Simulation summary

compound  space group  theory  remark  volume per atom [Å³ per atom]
Pd2Ru3Ge2Si3  Cmmm, no. 65  SevenNet-l3i5 (machine-learned potential)  doubtful: it relaxed to a cell whose proportions differ from the given one's by over 8%  14.3
Cd4SSe2Te  Pm  Stillinger-Weber (force field)  -  28.4